DFT results

crystal; space group; theory; remark; ΔH_mix relative to FeAl2 (Fddd) and FeGa2 (Fddd) [meV per atom]
Ga3AlFe2; C2, No. 5; r2SCAN+rVV10; doubtful: the cell and its end members may not have kept one structure; -14.42